First-principles data

Task: estimate the RPBE//rev-vdW-DF2 result for the reaction HCOOH* → HCOO* + H* on Ru(0001) precovered with 1.3 dmpd per nm² (1.59 nm² cell, dmpd: 2,4-dimethylpentadienyl) (remark: the clean surface's cell may differ in width).
Answer: coverage-induced shift of the transition-state energy from its clean-surface value, both relative to the gas phase -0.04 eV